Task: estimate the ωB97M-V//ωB97X-D3(BJ) result for the gas-phase ligand exchange WOCl4 + Ga(CH3)3 → WO(CH3)Cl3 + Ga(CH3)2Cl.
Answer: ratio of the Eckart tunneling-corrected to the uncorrected rate constant for the highest TS at 100 °C 1, ratio of the Eckart tunneling-corrected to the uncorrected rate constant for the highest TS at 200 °C 1, ratio of the Eckart tunneling-corrected to the uncorrected rate constant for the highest TS at 300 °C 1 and ratio of the Eckart tunneling-corrected to the uncorrected rate constant for the highest TS at 400 °C 1

Task: estimate the ωB97M-V//ωB97X-D3(BJ) result for the reaction of MoO2Br2 with Si2Cl6 to form MoO2(SiCl3)Br and SiBrCl3 in the gas phase.
Answer: ratio of the Eckart tunneling-corrected to the uncorrected rate constant for the highest TS at 100 °C 1, ratio of the Eckart tunneling-corrected to the uncorrected rate constant for the highest TS at 200 °C 1, ratio of the Eckart tunneling-corrected to the uncorrected rate constant for the highest TS at 300 °C 1 and ratio of the Eckart tunneling-corrected to the uncorrected rate constant for the highest TS at 400 °C 1

Q: What does ωB97M-V//ωB97X-D3(BJ) give for the protonolysis reaction ZrF4 + CH3CH(CH3)OH → Zr(CH3CH(CH3)O)F3 + HF in the gas phase?
A: The ratio of the Eckart tunneling-corrected to the uncorrected rate constant for the highest TS at 100 °C is 1, the ratio of the Eckart tunneling-corrected to the uncorrected rate constant for the highest TS at 200 °C is 1, the ratio of the Eckart tunneling-corrected to the uncorrected rate constant for the highest TS at 300 °C is 1 and the ratio of the Eckart tunneling-corrected to the uncorrected rate constant for the highest TS at 400 °C is 1.

Task: estimate the ωB97M-V//ωB97X-D3(BJ) result for the gas-phase abstraction Pt(CH3)2(cod) + NH2 → Pt(cyclo[CH2CH2CHCHCH2CHCHCH])(CH3)2 + NH3 (cod: 1,5-cyclooctadiene).
Answer: ratio of the Eckart tunneling-corrected to the uncorrected rate constant for the highest TS at 100 °C 4.2, ratio of the Eckart tunneling-corrected to the uncorrected rate constant for the highest TS at 200 °C 2.5, ratio of the Eckart tunneling-corrected to the uncorrected rate constant for the highest TS at 300 °C 1.9 and ratio of the Eckart tunneling-corrected to the uncorrected rate constant for the highest TS at 400 °C 1.6